the reaction CH2CHC(O)CHCCC* → CH2CC(O)CHCCC* + H* on Ir(211) / harmonic transition-state theory on r²SCAN+rVV10//rev-vdW-DF2 (remark: the same calculation in rev-vdW-DF2 missed its lab check on barriers; the barrier may be far too high, as the path may not begin at the reactant's lowest pose) / log10 of the forward rate constant in s⁻¹ (200 °C) 5.6 / log10 of the forward rate constant in s⁻¹ (300 °C) 7.1 / log10 of the forward rate constant in s⁻¹ (400 °C) 8.1 / log10 of the backward rate constant in s⁻¹ (300 °C, per site at unit coverages) 6.3
CH3C(C)NC(a) → CH3CC(a) + CN(a) on the nickel (111) surface / harmonic transition-state theory on r²SCAN+rVV10//rev-vdW-DF2 (remark: the same calculation in rev-vdW-DF2 missed its lab check on barriers) / log10 of the forward rate constant in s⁻¹ (200 °C) 4.2 / log10 of the forward rate constant in s⁻¹ (300 °C) 5.8 / log10 of the forward rate constant in s⁻¹ (400 °C) 6.9 / log10 of the backward rate constant in s⁻¹ (300 °C, per site at unit coverages) 2.1
formation of 2 OH* from H2O* and O* on the Cu(111) facet / harmonic transition-state theory on optB88-vdW//rev-vdW-DF2 (remark: the same calculation in rev-vdW-DF2 missed its lab check on barriers; a lower minimum lies just before the saddle) / log10 of the forward rate constant in s⁻¹ (200 °C, per site at unit coverages) 13.0 / log10 of the forward rate constant in s⁻¹ (300 °C, per site at unit coverages) 12.9 / log10 of the forward rate constant in s⁻¹ (400 °C, per site at unit coverages) 12.6
Co(CH2CHCH2)* + H* -> Co* + CH3CHCH2* on CoSi(100) (Co/Si termination) / harmonic transition-state theory on RPBE//rev-vdW-DF2 (remark: the saddle is only one stage's, and another may be higher; DFT didn't follow the whole path; the saddle is mainly another motion than the bond's breaking) / log10 of the forward rate constant in s⁻¹ (200 °C, per site at unit coverages) 3.5 / log10 of the forward rate constant in s⁻¹ (300 °C, per site at unit coverages) 5.2 / log10 of the forward rate constant in s⁻¹ (400 °C, per site at unit coverages) 6.3 / log10 of the backward rate constant in s⁻¹ (300 °C, per site at unit coverages) 8.2